{"formula": "C3GePb3Sn", "sg": "Pmm2", "case": "uniaxial [100] strain of -1.5%", "xc": "r²SCAN", "remark": "doubtful", "energy relative to the unstrained cell [meV/atom]": 1.831}
{"formula": "Ti4AlC2As", "sg": "P-6m2", "case": "+1% uniaxial strain along [1-100]", "xc": "MACE-MPA-0 (machine-learned potential)", "energy relative to the unstrained cell [meV/atom]": 0.896, "uniaxial stress, positive in tension [GPa]": 2.132}
{"formula": "AlAs3Ga2", "sg": "P3m1", "case": "+2.4% (0001) biaxial strain, out-of-plane dimension fixed", "xc": "PET-OMAD-S+D3(BJ) (machine-learned potential)", "energy relative to the unstrained cell [meV/atom]": 13.06, "mean in-plane stress, positive in tension [GPa]": 3.729}
{"formula": "SiO2", "sg": "P6222", "case": "-0.5% uniaxial strain along [0001]", "xc": "PBE+D3", "energy relative to the unstrained cell [meV/atom]": 0.106, "uniaxial stress, positive in tension [GPa]": -0.486}